First-principles data

r2SCAN+SOC run on SrRhGa3 (I4mm), (100) surface, 8.7 Å film finished: mean density of states in a window of roughly ±0.2 eV centred on EF = 0.587 states/eV per atom
HSE run on InBiS₂, thin film exposing the (100) face, roughly 12 angstroms thick, using the ordered phase's crystallographic axes, outermost sulfur atoms replaced by oxygen finished: mean density of states in a window of roughly ±0.2 eV centred on EF = 0.113 states/eV per atom
v2-sregTM run on CaPtSb (#62) finished: mean density of states in a window of roughly ±0.4 eV centred on EF = 0.386 states/eV per atom
HSEsol run on Ba₂CN₂Br₂ (010) (#12), t_film = 4.6 Å finished: electron affinity (EA) = 1.64 eV
HSE run on IrNiCuAl (F-43m), (110) surface, 8.2 Å film finished: work function φ = 4.87 eV
r²SCAN run on Ca₂AgO₆At (#146), neutral At antisite on the Ag site, 40-atom simulation cell finished: average outward displacement of the defect's nearest neighbors = -0.165 angstrom, maximum host-atom displacement = 0.444 angstrom
r²SCAN run on BaCu₃O₄ (#65), Cs incorporated on the Ba sublattice, site fraction 1/4 finished: calculated largest gap near EF = 0.204 eV, calculated E_gap (HOMO-LUMO) = 0.000 eV
HSEsol run on SrYAu₂Zn₂ (11-20) (#164), t_film = 9.1 Å finished: work function φ = 3.35 eV
SevenNet-l3i5 (machine-learned potential) run on Sr₂AlGeAs (#2), Sn incorporated on the Ge sublattice, site fraction 1/6 finished: substitutional energy = -0.10 eV
r2SCAN0 run on Y6MoO12 (R-3), P substituting for O (next to 4 Y), 1 in 36 finished: calculated E_gap (HOMO-LUMO) = 1.925 eV, net spin magnetisation per cell = 1 μB, highest spin moment of any atom = 0.615 μB
SOGGA11 run on HfZrTiTe₆ (#156), neutral vacant Hf site, 36-atom simulation cell finished: mean density of states in a window of roughly ±0.4 eV centred on EF = 0.486 states/eV per atom
HSE run on Ga3PAs2 (C2), (100) surface, 11.8 Å film finished: calculated bandgap energy = 1.60 eV
HSE06+D3 run on InSiS₃ (#162) finished: polycrystalline shear modulus in the Voigt-Reuss-Hill approximation = 15.80 GPa, Hill-averaged Young's modulus = 40.07 GPa, elastic modulus C11 = 123.9 GPa, elastic modulus C12 = 37.50 GPa, elastic modulus C13 = 4.18 GPa, elastic modulus C33 = 20.41 GPa
HSE run on MnSn2 (I4/mcm), Y substituting for Sn, 1 in 16 (remark: doubtful) finished: substitutional energy = -1.56 eV
r2SCAN+D3(BJ) run on 211 MAX phase vanadium aluminum carbide finished: mean density of states in a window of roughly ±0.4 eV centred on EF = 0.510 states/eV per atom
WC run on Sc₄Pd₂Al (#166) finished: mean density of states in a window of roughly ±0.4 eV centred on EF = 0.967 states/eV per atom